Computed values

Formula  Symmetry  Case  Functional  Remark  Electron-phonon resistivity at 300 K [μΩ·cm]
SnAlY₆  No. 123  in the unit cell of Sc₆AlSn  PBEsol  -  38.4
Ti₂WC₃  No. 8  -  r2SCAN  doubtful  161.6